Calculated properties

Q: What does HSE06 ΔSCF on r2SCAN geometries give for a N_O center in HfSiO₄ (space group I4₁/amd) (charge -1, atom: O with 1 Si at 1.64 Å and 2 Hf at 2.06 to 2.30 Å, 2.5 Å from the defect) (remark: such values missed their lab check)?
A: The ΔBE(O 1s) vs. defect-free bulk is -0.73 eV.

Task: estimate the PBEsol ΔSCF on HSE06 geometries result for an O atom (bonded to 1 Ga at 1.90 Å and 3 Hf at 2.10 to 2.49 Å; 0.9 Å into the amorphous HfO2 from the interface at the Ga face (0001) of GaN) in a stack of HfO₂ layer on the (0001) surface of GaN (remark: atoms' shifts narrowly missed their lab check; one small model of the interface).
Answer: O 1s chemical shift from the average binding energy in the bulk-like region of the amorphous HfO₂ 0.40 eV, O 1s BE shift due to initial-state effects, relative to the average BE inside the a-HfO₂ layer 0.50 eV and total minus initial-state O 1s core-level shift (both relative to the mean line inside the amorphous HfO₂) -0.10 eV

Task: estimate the LAK ΔSCF on r2SCAN geometries result for an O atom (neighbours Ga at 1.85 Å (which has 5 O), In at 2.09 Å (6 O), In at 2.11 Å (5 O); 2.78 Å from the defect) at an O vacancy holding two H (charge 0; as two H on metals; the missing O was bonded to 2 In and 2 Zn; nearest metals Zn at 1.8 Å, Zn at 2.0 Å, In at 2.2 Å, Ga at 3.4 Å and Ga at 3.5 Å) in melt-quenched amorphous InGaZnO₄ (quench rate 270 K/ps) (remark: not checked against measurements; a learned potential made the glass; includes a lasting rearrangement of the glass).
Answer: O 1s core-level binding energy shift relative to the O average in the defect-free film -0.79 eV

Q: What does HSE06 ΔSCF on r2SCAN+rVV10 geometries give for an O atom (in C2H5O; bonded to C, and to Si of the surface) of reacted Si(OEt)4 (split into C6H15O3Si (on Si) and C2H5O (on Si)) on p(2×2) asymmetric-dimer reconstruction of clean Si(100) (surface concentration Γ = 0.85 nm⁻²) (remark: not checked against measurements; other products may be lower)?
A: The shift in oxygen 1s binding energy from that of oxygen bonded to carbon and silicon in tetraethoxysilane vapour is -0.91 eV.

Task: estimate the HSE06 ΔSCF on r2SCAN geometries result for the Zn_In–Hᵢ pair in c-In₂O₃ (charge 0, on the In site with 6 O at 2.13 to 2.23 Å, atom: O with 1 H at 1.01 Å, 3 In at 2.22 to 2.50 Å, 1 Zn at 2.38 Å and 1 O at 2.61 Å, 1.0 Å from the defect) (remark: such values missed their lab check).
Answer: ΔBE(O 1s) vs. defect-free bulk 1.27 eV

Q: What does HSE06 ΔSCF on r2SCAN geometries give for an O atom (neighbours Zn at 1.84 Å (which has 4 O), Zn at 1.98 Å (4 O), Zn at 2.03 Å (4 O), In at 2.24 Å (5 O); 2.6 Å from the defect) at an O vacancy holding two H (charge 0; as two H on metals; the missing O was bonded to 2 In and 2 Zn; nearest metals Zn at 2.1 Å, Zn at 2.2 Å, In at 2.2 Å, In at 2.5 Å and Zn at 3.5 Å) in a-InGaZnO (In:Ga:Zn = 1:1:2) (remark: not checked against measurements; a learned potential made the glass)?
A: The O 1s core-level binding energy shift relative to the O average in the defect-free film is -0.42 eV.

Task: estimate the HSE06 ΔSCF on r2SCAN geometries result for an O atom (neighbours Zn at 2.01 Å (which has 4 O), Zn at 2.03 Å (4 O), In at 2.14 Å (5 O), In at 2.31 Å (4 O); 2.43 Å from the defect) at an O vacancy (charge 0; the missing O was bonded to 3 In and 1 Ga; nearest metals Ga at 1.6 Å, In at 1.9 Å, In at 2.4 Å, In at 2.4 Å and Ga at 3.5 Å) in a-InGaZnO (In:Ga:Zn = 2:1:2) (remark: not checked against measurements; a learned potential made the glass).
Answer: O 1s core-level binding energy shift relative to the O average in the defect-free film -0.05 eV

Task: estimate the LAK ΔSCF on r2SCAN geometries result for an O atom (neighbours Zn at 1.88 Å (which has 4 O), Zn at 2.02 Å (5 O), Zn at 2.06 Å (4 O), In at 2.32 Å (4 O); 3.4 Å from the defect) at an O vacancy (charge 0; the missing O was bonded to 1 In and 3 Zn; nearest metals Zn at 1.7 Å, In at 1.9 Å, Zn at 1.9 Å, Zn at 2.2 Å and Zn at 3.0 Å) in indium zinc oxide (amorphous, 1 In per 3 Zn) (remark: not checked against measurements; a learned potential made the glass; it may ionize in a larger cell).
Answer: O 1s core-level binding energy shift relative to the O average in the defect-free film -0.85 eV